DFT results

BiInO4 (P2/c, #13) | r2SCAN | average distance from the In site to its 8 nearest neighbors: 2.451 Å
In2AuAg3La2Mg2 (C2, #5) | r2SCAN | average distance from the In site to its 8 nearest neighbors: 2.944 Å